Computed values

Formula; Space group; Case; Method; Energy quantum of the softest of the three localised sulfur vibrations with the host held fixed [meV]; Intermediate ħω of the three localized S modes in a rigid host lattice [meV]; ħω_max of the three S modes (fixed host) [meV]
MoN; Pnma; S bound to the Mo vacancy, S with 5 Mo and 4 N neighbors, host N shifted to off-lattice positions; r2SCAN meta-GGA; 37; 51; 60